Calculated properties

According to RPBE on r²SCAN geometries, the recoil ejection of Hf from the surface of hydroxylated monoclinic HfO$_2$($\bar{1}$11) (2.3 terminal and 2.3 bridging OH per nm²) with OH replaced by F at 4.6 per nm² (θ = 0° kick along the outward normal to Hf, anchored by 5 Hf-O and 2 Hf-F bonds, 1.19 Å below the highest atom, 1.31 nm² cell, 0 K) (remark: not checked against measurements) has a rigid dissociation energy for loss of neutral Hf (no atoms relaxed) of 23.25 eV.
According to r²SCAN+rVV10 on r²SCAN geometries, the recoil ejection of SiCl from the surface of Cl-terminated Si$_{0.5}$Ge$_{0.5}$(100)-(2×1) (one Cl per dimer atom) (kick 25° from the outward normal at a random open azimuth to the group SiCl as a whole, which has 3 Si-Ge bonds to the surface and whose Si lies 2.03 Å below the highest atom, 1.22 nm² cell at 0 K) (remark: not checked against measurements) has an unrelaxed removal energy of neutral SiCl (all atoms fixed) of 5.88 eV.